1. thallium bismuth sulfide (0001) [R$\bar{3}$m]/hafnium oxide (101) [P4$_{2}$/nmc] heterointerface: r2SCAN+rVV10 with HSE06 band edges valence-band edge of the film above that of the substrate 3.59 eV
2. Im-3m Ta(110) on P4/nmm SrTiN2(001): r2SCAN+rVV10 (remark: this method failed a lab check: work of separation) ideal work of separation 1.89 J/m2
3. AlGaN$_{2}$(010) [Pmc2$_{1}$] deposited on titanium(10$\bar{1}$1) [P6$_{3}$/mmc], which rearranged: r2SCAN+rVV10 (remark: this method missed its lab check) film's out-of-plane static permittivity 8.76
4. β-AlGaO$_{3}$/β-In$_{0.5}$Al$_{1.5}$O$_{3}$ heterostructure, strained to β-AlGaO$_{3}$ (010): a dielectric-dependent hybrid + SOC conduction-band edge of the second layer above that of the first layer -0.433 eV, calculated E$_{g}$(first layer) 6.405 eV, calculated E$_{g}$(second layer) 6.210 eV
5. P-3m1 Ni2In3(01-11) on R-3m GaGeTe(0001): r2SCAN+rVV10 with HSE06 band edges (remark: this method failed a lab check: a barrier's change between two metals on one substrate) φ$_{Bn}$ 0.17 eV, φ$_{Bp}$ 0.63 eV
6. P-3m1 Li2CeP2(0001) on F-43m BeS(111)B: r2SCAN+rVV10 with HSE06 band edges valence-band edge of the film above that of the substrate -0.30 eV, conduction-band edge of the film above that of the substrate -2.95 eV
7. osmium(0001)/indium tantalate (010): r2SCAN+rVV10 interfacial separation 1.99 angstrom
8. R-3c AlF3(01-12) on R3m InSe(0001): r2SCAN+rVV10 with HSE06 band edges valence-band edge of the film above that of the substrate -7.84 eV, conduction-band edge of the film above that of the substrate 1.78 eV
9. La in place of Ti at the interface of C54-TiSi2(010) on Si(001), 1.35×10¹⁴ per cm²: r2SCAN (remark: the contact is strongly strained; a lone dopant may differ; an idealized interface; this method failed its lab check) segregation energy E$_{seg}$ referenced to C54-TiSi$_{2}$ bulk (negative = favors interface) -3.24 eV
10. platinum(001)/lithium niobate (11$\bar{2}$0): r2SCAN+rVV10 interfacial separation 1.82 angstrom
11. R-3m RbSmS2(0001) on P-6m2 GaSe(0001): r2SCAN+rVV10 ideal work of separation 0.15 J/m2, closest atomic contact across the interface 3.38 angstrom, interface dipole barrier -1.44 eV
12. Ga$_{0.8125}$Al$_{0.1875}$N/Al$_{0.6875}$In$_{0.3125}$N heterostructure, strained to GaN (0001): HSE06 + SOC conduction-band edge of the second layer above that of the first layer -0.419 eV, calculated E$_{g}$(first layer) 3.572 eV
13. WC on 4H-SiC(000-1): r2SCAN specific interfacial energy 3.00 J/m2
14. Fm-3m PbTe(110) on Fdd2 Ag2O3(110): r2SCAN+rVV10 ideal work of separation 2.57 J/m2, closest atomic contact across the interface 1.92 angstrom, interface dipole barrier -1.74 eV
15. Zr$_{3}$Hf on zirconia: r2SCAN (remark: a learned potential made the glass) metal work function after separation from the dielectric 3.509 eV, work of adhesion W$_{ad}$ for rigid separation 4.217 J/m2
16. PtIn$_{2}$(110) [Fm$\bar{3}$m] deposited on calcium sulfate (100) [Cmcm]: r2SCAN+rVV10 closest atomic contact across the interface 2.74 angstrom, interface dipole barrier 0.09 eV